DFT results

According to DFT (r2SCAN), InAuYb [P-62m] has an electron occupation of the 5d subshell per ytterbium atom of 1.9, an E_F-referenced center of mass of the occupied Yb 5d partial DOS of -3.34 eV, an electron occupation of the 4f subshell per ytterbium atom of 13.7, an E_F-referenced center of mass of the occupied Yb 4f partial DOS of -0.32 eV, an electron occupation of the 5d subshell per gold atom of 9.5 and an E_F-referenced center of mass of the occupied Au 5d partial DOS of -5.13 eV. At the DFT (r2SCAN) level, Bi3O3S [R-3] shows an electron occupation of the 6s subshell per bismuth atom of 1.8, an E_F-referenced center of mass of the occupied Bi 6s partial DOS of -10.94 eV, an electron occupation of the 6p subshell per bismuth atom of 1.7, an E_F-referenced center of mass of the occupied Bi 6p partial DOS of -5.06 eV, an electron occupation of the 2p subshell per oxygen atom of 4.8 and an E_F-referenced center of mass of the occupied O 2p partial DOS of -4.96 eV. At the DFT (r2SCAN) level, SnZnP2O7 [P-1] shows an electron occupation of the 3d subshell per zinc atom of 10, a band center ε_3d − E_VBM of occupied Zn states of -5.71 eV, an electron occupation of the 5s subshell per tin atom of 1.7, a band center ε_5s − E_VBM of occupied Sn states of -3.63 eV, an electron occupation of the 5p subshell per tin atom of 1.0 and a band center ε_5p − E_VBM of occupied Sn states of -4.58 eV. At the DFT (r2SCAN) level, Sn3Ti5O [P6_3/mcm] shows an electron occupation of the 2p subshell per oxygen atom of 5.0 and an E_F-referenced center of mass of the occupied O 2p partial DOS of -6.63 eV.